DFT results

Formula & Space group & Case & Theory & Remark & Result \\
\hline
solid Ti(C12H24N3)2Cl2 (C12H24N3 has SMILES CC(C)N=C([N-]C(C)C)N1CCCCC1) & - & molecular crystal, space group P-1, 2 formula units per primitive cell & rev-vdW-DF2 & - & mean Ti-Cl bond length 2.337 Å; mean Ti-N bond length 2.092 Å; minimum intermolecular Cl–H distance 2.73 Å; smallest intermolecular H–H separation 2.14 Å; minimum intermolecular C–H distance 2.72 Å \\
N/Rh(111) & - & 1.8 N atoms/nm², most stable site & rev-vdW-DF2 & this method missed its lab check on pure metals & E_ads(N) vs. NH3(g) − 3/2 H2(g) (exothermic if < 0) 0.33 eV \\
monoclinic zirconium oxide & P2_1/c & Ca_Zr, net spin 0 μB at charge 0 and 1 μB at charge -1 & HSE06 & one charge is never the lowest (negative U); the carrier changes its orbital on the way; one vibration describes it poorly; the host also self-traps holes; from an extrapolated curve; such barriers missed their lab check, and real ones can be far lower & Marcus barrier for valence-band hole capture by the -1 charge state 0.20 eV \\
TaN (tantalum mononitride) & Fm-3m & in shear on (111) along [11-2], other stresses relaxed & r2SCAN & in r2SCAN the structure is unstable, or nearly so, even before it's strained & d_min(Ta–N) at peak stress (neighbor pairs of the unstrained lattice) 2.17 Å; max. Ta-N interatomic distance at max. stress (zero-strain neighbor list) 2.22 Å \\
amorphous InGaZnO_x (In/Ga/Zn molar ratio 1/3/2) & - & Zn atom (bonded to 4 O; 3.51 Å from the defect) at interstitial H (charge -1; as H on metal; nearest metals Ga at 1.5 Å, Zn at 2.5 Å, In at 2.5 Å, Ga at 3.0 Å and Zn at 3.4 Å) & LAK on r2SCAN geometries & such values missed their lab check; a learned potential made the glass; usually not the lowest form at this charge & nuclear quadrupole coupling constant C_Q of ⁶⁷Zn 24.4 MHz \\
CH2NCCH adsorbed on the Al/Co-terminated CoAl(110) surface & - & - & RPBE//rev-vdW-DF2 & the same calculation in rev-vdW-DF2 missed its lab check & adsorbate binding energy (negative = attractive) -2.23 eV; formation energy w.r.t. CH4(g) + NH3(g) + H2(g) 5.24 eV \\
wurtzite ZnO with Cd on 4.17% of the cation sites & - & stress-free, one quasi-random Zn46Cd2O48 cell, single domain & r2SCAN+rVV10 & not checked against measurements & 33 component of the piezoelectric stress tensor e 1.34 C/m²; 31 component of the piezoelectric stress tensor e -0.67 C/m²; 15 component of the piezoelectric stress tensor e -0.53 C/m²; e31,eff of a substrate-clamped thin film -1.41 C/m² \\
Co & P63/mmc & cleavage through a sheet of Fe on Co sites in the (0001) plane, 4.78 Fe per nm² or 1 per 4 primitive cells of the plane, neutral cell, cut between atomic planes 1.98 Å apart & r2SCAN on rescaled PBEsol geometries & the same calculation in PBEsol missed its lab check & relaxed ΔW_sep per Fe atom (bulk-to-surface E_seg, negative if embrittling) 0.07 eV; relative change in relaxed work of separation with respect to the pure crystal 1.2 % \\
monoclinic hafnium dioxide & P2_1/c & N_O, on the O site with 3 Hf neighbours at a mean 2.08 Å, net spin 1 μB at charge +2 and 0 μB at charge +1, in a metastable form at charge +1 & DD-r2SCAN & it has rearranged away from the named sites; one charge is never the lowest (negative U); such barriers missed their lab check, and real ones can be far lower & activation barrier for capture of an electron at charge +2, Marcus model 0.95 eV \\
the reaction CHCC* → CH* + C2* on Al-terminated RuAl(100) & - & - & optB88-vdW//rev-vdW-DF2 & not checked against measurements & surface reaction energy ΔE, each adsorbate in its own cell 1.01 eV \\
gas-phase ion-pair formation e⁻ + GaMe2(vinyl) → GaMe(vinyl)⁺ + CH3⁻ + e⁻ & - & - & ωB97M-V//ωB97X-D3(BJ) & not checked against measurements & reaction threshold energy from thermochemistry at 0 K 9.16 eV \\
isolated neutral Be–V diatomic system & - & lowest electronic state found, head-on collision, by centre-of-mass energy & scalar-relativistic LDA & not checked against measurements & r_min(E = 1000 eV) 0.2846 Å; r_min(E = 3000 eV) 0.1656 Å \\
a-InGaZnO4 obtained at a quenching rate of 270 K ps⁻¹ & - & O atom (bonded to 3 In and 1 Ga; 2.83 Å from the defect) at an O vacancy (charge 0; the missing O was bonded to 2 In and 1 Ga; nearest metals Ga at 1.6 Å, In at 1.7 Å, In at 2.5 Å, In at 3.5 Å and In at 3.5 Å) & LAK on r2SCAN geometries & such values missed their lab check; a learned potential made the glass & ¹⁷O quadrupolar coupling constant C_Q -2.57 MHz \\
gaseous FeMe2⁺ & - & quartet, cation of: dimethyliron & ωB97X-D3(BJ) & - & distance from the iron centre to a ligand carbon atom 1.922 Å; C-Fe-C bond angle 88 ° \\
elementary step N2H4* → NH2NH* + H* on F-covered Ir(111) with 13.6 preadsorbed F atoms per nm² & - & 1.03 nm² cell & harmonic transition-state theory on rev-vdW-DF2 & this method missed its lab check on clean surfaces' barriers; any barrier to entering the layer is left out & log10(s_r) at 300 °C, with s_r the reactive sticking coefficient without blocking by the layer 0.0 \\
elementary step *CH3Cl → *CH3 + *Cl over Sc/Si-terminated ScSi(010) (lattice parameters ordered c < a < b) & - & - & r2SCAN+rVV10//rev-vdW-DF2 & not checked against measurements; the program warned about an electronic state & surface reaction energy ΔE, each adsorbate in its own cell -2.85 eV \\
β-Si3N4(0001) surface terminated with 6.0 NH2 and 6.0 NH per nm² & - & band of the rock of NH2 bonded to Si (9 modes per cell), 1.5 nm² cell & r2SCAN+rVV10 & such values missed their lab check in r2SCAN+rVV10 & lowest harmonic normal-mode frequency within the band 871 cm^-1; highest harmonic frequency in the band 910 cm^-1 \\
surface reaction acac(ads) + O(ads) → CH3C(O)CHC(CH2)O(ads) + OH(ads) on Ru(10-11) & - & acac: acetylacetonate & rev-vdW-DF2 & this method missed its lab check & energy barrier measured from the isolated adsorbed reactants 1.13 eV \\
(CH3)3CN transfer from adsorbed MoO((CH3)3CN) to the Mo(321) surface (leaving adsorbed MoO) & - & - & optB88-vdW//rev-vdW-DF2 & this method puts whole depositions too far uphill & surface reaction energy ΔE, each adsorbate in its own cell 0.00 eV \\
SiMe3(NEt2) adsorbed on Si(100)-(2×1), with one H on each dimer atom & - & coverage 0.85 per nm², intact & ωB97M-V//r2SCAN+rVV10 & not checked against measurements & electronic adsorption energy ΔE_ads, exothermic negative -0.69 eV \\
fluorinated wurtzite ZnO(10-10), with 11.9 F per nm² & - & Cl atom (bonded to 2 Zn of the surface) of reacted HfCl4 (split into Cl3Hf (on F, O and Zn) and Cl (on Zn)), coverage 0.75 per nm² & HSE06 ΔSCF on r2SCAN+rVV10 geometries & not checked against measurements; the surface is metastable, as it has a lower form; other products may be lower & Cl 2p3/2 core-level shift with respect to Hf-bound Cl in gaseous HfCl4 -0.52 eV \\
amorphous InGaZnO_x (In/Ga/Zn molar ratio 5/1/3) & - & Zn atom (bonded to 4 O; 3.64 Å from the defect) at an O vacancy holding one H (charge -1; as H on metal; the missing O was bonded to 3 In and 1 Zn; nearest metals In at 1.9 Å, Zn at 2.3 Å, In at 2.3 Å, In at 2.5 Å and In at 3.7 Å) & r2SCAN & such values missed their lab check; a learned potential made the glass; it may ionize in a larger cell; metals trap two of the electrons, and in HSE06 such forms are almost never as stable as charge +1 & nuclear quadrupole coupling constant C_Q of ⁶⁷Zn 21.4 MHz; quadrupolar asymmetry 0.14 \\
free-standing Hf0.5Zr0.5O2 slab (parent phase: monoclinic P21/c, orientation: (-101), cation layers: 8) & - & Hf and Zr in alternate planes, with 1 × (O replaced by 2 F) on each face per 35 Å² cell & r2SCAN+rVV10 & not checked against measurements & avg. bond length (cation layer no. 1 from the surface, top/bottom avg.) 2.075 Å; avg. bond length (cation layer no. 2 from the surface, top/bottom avg.) 2.134 Å; avg. bond length (cation layer no. 3 from the surface, top/bottom avg.) 2.135 Å; avg. bond length (cation layer no. 4 from the surface, top/bottom avg.) 2.134 Å \\
hexagonal lanthanum(III) oxide & - & Fe_La, in its lowest form at each charge & HSE06 & not checked against measurements & charge-state +2 relaxation volume, Fermi level pinned to the valence band edge -0.8 Å3; relaxation volume ΔV_rel of the +2 charge state, Fermi energy at the conduction band edge 0.9 Å3 \\